Computed values

r2SCAN+rVV10 with HSE06 band edges run on Pbca HfO2(010) on P63mc AlN(11-20) finished: valence band offset ΔEv (positive if lower in AlN) = -0.97 eV, conduction band offset ΔEc (positive if lower in AlN) = -0.61 eV